Computed values

La<sub>2</sub>PdAl<sub>4</sub>Ge<sub>2</sub> (space group #139) / derived from r²SCAN, and from the RPA on the lowest face (on RPBE's orbitals, with r²SCAN's relaxation) / shear modulus × atomic spacing / surface energy (RPA) 14.0